DFT results

| Crystal | Case | Method | Remark | Result |
|---|---|---|---|---|
| pristine W(110) | reaction [S]* + Mo(NtBu)2(NMe2)2 → NMe2* + [S]Mo(NtBu)2(NMe2)* (Mo(NtBu)2(NMe2)2 = bis(tert-butylimido)bis(dimethylamido)molybdenum) at a full inhibitor layer of butanethiol (bound by BuSH → C4H9* + S* + ½ H2; 2.7 per nm²), simulation cell cross-section 1.48 nm² | r2SCAN+rVV10 | an unconfirmed saddle | atoms-in-molecules (AIM) charge of the reacting W atom at the transition state 0.59 e; atoms-in-molecules (AIM) charge of the reacting S atom at the transition state -1.02 e; atoms-in-molecules (AIM) charge of the reacting Mo atom at the transition state 2.12 e; atoms-in-molecules (AIM) charge of the reacting N atom at the transition state -1.15 e |
| an isolated pair of neutral Mo and In atoms | lowest electronic state found, head-on collision, by centre-of-mass energy | scalar-relativistic LDA | not checked against measurements | closest-approach distance at 1000 eV 0.698 Å; closest-approach distance at 3000 eV 0.4973 Å |